DFT results

[G0W0@r2SCAN + r2SCAN relaxation energies] bixbyite In2O3, copper at an interstitial site (remark: a lower state may be missing; less sure for a partly filled d or f shell; the host's gap may be too narrow; not converged with the cell's size; not checked against measurements): transition level above valence band (+2/+1) = 1.50 eV
[r²SCAN] V_O with added F near the a-Al2O3/a-In3GaZn2O8 interface, distance from interface 1 into the amorphous In3GaZn2O8: 0.4 Å (remark: one site in one model; a lower structure may be missing; not checked against measurements): binding energy (positive if bound) relative to interstitial F 5.9 Å into the amorphous In3GaZn2O8 (Fermi level at the VBM of amorphous In3GaZn2O8) = 0.79 eV, binding energy (positive if bound) relative to interstitial F 5.9 Å into the amorphous In3GaZn2O8 (Fermi level at mid-gap of amorphous In3GaZn2O8) = 0.79 eV, binding energy (positive if bound) relative to interstitial F 5.9 Å into the amorphous In3GaZn2O8 (Fermi level at the CBM of amorphous In3GaZn2O8) = 0.79 eV
[RPBE//rev-vdW-DF2] the reaction IrO3* → IrO2* + O* on Ir(111): activation barrier from the adsorbed reactant = 0.43 eV
[r2SCAN+rVV10] bare TiN(100) surface, (2,4-dimethylpentadienyl)(ethylcyclopentadienyl)ruthenium adsorbed on a full inhibitor layer of aniline (bound by aniline → C6H6N* + ½ H2; 4.5 per nm²), less one molecule per cell,, 1.78 nm² supercell (remark: not checked against measurements; its electronic state is in doubt): molecular adsorption energy (negative if bound) = -0.76 eV
[PBEsol ΔSCF on r2SCAN+rVV10 geometries] hydroxylated monoclinic ZrO2(-111), with 4.5 bridging OH per nm², surface Zr atom (bonded to 6 O, and to O of the adsorbate; 1.6 Å below the adsorbate-free surface's top heavy atom; one of 2 alike) beside intact adsorbed HCOOH, coverage 0.75 per nm² (remark: its lab check passed, but had no case like this; its calibration, in a metal, may not carry over; at best metastable, as a reacted form is lower; a bond of the surface opens; less sure for a transition metal in a compound): core-level Zr 3d5/2 binding energy (from the vacuum level of the adsorbate-free surface, calibrated to one measured line) = 185.99 eV
[r2SCAN+rVV10] antipolar orthorhombic (Pbca) Hf0.5Zr0.5O2 with La on 3.12% of the cation sites, Y on 3.12% of the cation sites and compensating vacancies on 1.56% of the O sites, stress-free, one quasi-random Hf15Zr15LaYO63 cell: effective coordination number of Y = 6.8, mean bond length of Y = 2.266 Å, effective coordination number of O = 3.4, mean bond length of O = 2.143 Å
[HSE] α-quartz SiO2 [P3221], Ir on Si's site, charge -3, spin 1, about C1 symmetry, nucleus: O with 1 Si at 1.56 Å and 1 Ir at 2.00 Å, 2.0 Å from the atom with the most spin (remark: the ground state is unsure): principal ¹⁷O hyperfine value (smallest in size) = 4.91 MHz, principal ¹⁷O hyperfine value (middle in size) = 6.03 MHz, principal ¹⁷O hyperfine value (largest in size) = -8.68 MHz, core-polarization part of the isotropic ¹⁷O hyperfine coupling = 3.63 MHz
[LC-ωPBE-D3(BJ)/SMD//B3LYP-D4] aqueous cleavage of the Si-N bond of SiF2-NH in the ring SiF2NH(SiH2NH)2 (a cluster model of silicon nitride) by water, pure water, 3 explicit water molecules added, associative alternative to the lowest pathway identified (remark: this method missed its lab check; ωB97M-V's Si-N barriers are far below those from measured etch rates): Gibbs energy barrier at 25 °C (largest rise from the reactants or any minimum reached first) = 54.5 kJ/mol